Calculated properties

| Compound | Space group | Functional | Bulk modulus [GPa] |
|---|---|---|---|
| AlIrNbLi | F-43m | PET-OMat-S+D3(BJ) (machine-learned potential) | 183 |